Simulation summary

Co₂Pt₇ (space group P-31m, trigonal) (lattice fixed to that of Rh₂Pt₇) was studied in DFT (PBEsol), where its net magnetic moment μ equals 0.69 Bohr magnetons per atom.

Within rMS-RPBEl, Mn6FeGaC2 (space group Fm-3m) is found to have a net magnetic moment μ of 1.72 Bohr magnetons per atom.